compound  space group  method  computed least direct gap [eV]
GeSiTe3  C2/m  DFT-HSE06  0.54